Calculated properties

At the HSE level, V3S4 [P63/m] shows a calculated band gap of 1.09 eV.
According to r²SCAN, orthorhombic Sc₂ZrFeCu₂Al₃ [Amm2] has a formation energy of -0.39 eV/atom.
At the r²SCAN level, tetragonal ordered YPt₂Sn₀.₅Ge₁.₅ [P4̄m2] shows a volume of 19.1 Å³/atom.
According to r²SCAN, tetragonal Mg₄PtAg₃ [P4/mmm] has an absorption of a small sphere in water (400 to 700 nm) of 18 μm²/μm³ and an absorption of a small sphere in water (700 to 1350 nm) of 2.3 μm²/μm³.
According to r2SCAN+rVV10, Sr(SeH)Br [C2/m] has a nearest neighbours (H–Se) of 1.46 Å and a nearest neighbours (Sr–Br) of 3.05 Å.
According to r²SCAN, tetragonal NbPd₁₄In [P4/mmm] has a permittivity at 633 nm (ε1) of -14 and a permittivity at 633 nm (ε2) of 26.
According to r²SCAN, orthorhombic La₄PdAu₃ [Pmm2] has a nearest neighbours (Pd–Au) of 3.10 Å, a nearest neighbours (La–Pd) of 3.11 Å, a nearest neighbours (Au–Au) of 3.12 Å and a nearest neighbours (La–Au) of 3.15 Å.
According to r2SCAN+rVV10, monoclinic Pd(BF₄)F [C2/c] has an electron mass (along c) of 3.7 m_e.
At the r²SCAN level, monoclinic Au₄ZnIn [P2₁/m] shows a mean Bader charge (Au) of -0.37 e, a mean Bader charge (Zn) of 0.62 e and a mean Bader charge (In) of 0.87 e.
At the r²SCAN level, monoclinic NaLiRuF₆ [C2/c] shows an effective density of valence states at 300 K of 2.2e+21 per cm³, a distance to the next valence band of its spin of 0.00 eV and a distance to the valence top of the other spin of 0.71 eV.
At the r²SCAN level, Ag6AuSb [P4/mmm] shows a states at the Fermi level per eV per atom of its element (Ag 4d) of 0.049, a states at the Fermi level per eV per atom of its element (Au 5d) of 0.062, a states at the Fermi level per eV per atom of its element (Sb 5s) of 0.068 and a states at the Fermi level per eV per atom of its element (Sb 5p) of 0.61.
According to r2SCAN+rVV10, orthorhombic SrInP [Pnma] has a permittivity at 633 nm (ε1) of 16 and a permittivity at 633 nm (ε2) of 6.1.
At the r²SCAN level, BaMg5Ga2 [Immm] shows an elastic constant (C11) of 68.9 GPa, an elastic constant (C12) of 21.5 GPa, an elastic constant (C13) of 26.8 GPa, an elastic constant (C22) of 86.4 GPa, an elastic constant (C23) of 13.4 GPa and an elastic constant (C33) of 76.0 GPa.
According to r²SCAN, LaCe2AcN4 [P2/m] has a nearest neighbours (Ce–N) of 2.51 Å, a nearest neighbours (La–N) of 2.68 Å and a nearest neighbours (Ac–N) of 2.72 Å.
According to r²SCAN, MnCoNiGa [F-43m] has an interband ε2 (3 eV) of 14 and an interband ε2 (5 eV) of 7.0.
At the r²SCAN level, LaYPd4Si4 [P4/mmm] shows an electrons per atom (filled shells, Pd 4d) of 9.3, a band centre from the Fermi level (filled shells, Pd 4d) of -3.81 eV, an electrons per atom (filled shells, Si 3p) of 2.9 and a band centre from the Fermi level (filled shells, Si 3p) of -3.47 eV.